Computed values

crystal, system, functional, spin-up minus spin-down electron count in the atom's Voronoi cell [electrons]
monoclinic hafnium dioxide, "nitrogen replacing oxygen paired with niobium replacing hafnium, charge -1, spin 1/2, on the O site with 4 Hf at a mean 2.20 Å, about C1 symmetry, nucleus: Hf with 6 O at 2.06 to 2.25 Å and 1 N at 2.12 Å, 3.34 Å from the atom with the most spin, mean of 2 alike", r2SCAN on HSE06 geometries, 0.009